DFT results

Calculations on CoV6W [Pm-3] with r²SCAN yield a nearest neighbours (V–V) of 2.31 Å, a nearest neighbours (V–Co) of 2.64 Å and a nearest neighbours (V–W) of 2.66 Å.

Calculations on Cr2Na2NpS6 [C2/m] with r²SCAN yield a bulk modulus of 45 GPa.

Calculations on AlPd6Se2 [I4mm] with r²SCAN yield a bulk modulus of 119 GPa.

Calculations on C14H28N2O12Zn [P-1] with r2SCAN+rVV10 shifted to the HSE06 gap yield a refractive index at 589 nm (at 16° from a) of 1.50, a refractive index at 589 nm (at 37° from b) of 1.70 and a refractive index at 589 nm (at 45° from c) of 1.82.